Computed values

defect complex of an oxygen vacancy and an added hydrogen atom near the a-SiO2/a-InGaZnO4 heterointerface (model 2), 6.6 Å into the a-InGaZnO4 from interface 1 | TASK (remark: one site in one model; shallow levels aren't counted; the passivant doesn't stay bonded at the defect; the defect moves or rebonds away from this site; its depth differs with its charge) | equilibrium charge state over the entire bandgap of amorphous InGaZnO4 3 e
Hf_Ga defect near the interface between amorphous HfO2 and the amorphous InGaZnO4 beneath it, distance to interface 1 = 6.1 Å, in a-InGaZnO4, O coordination number 4 | TASK (remark: one site in one model; shallow levels aren't counted) | equilibrium charge state over the entire bandgap of amorphous InGaZnO4 1 e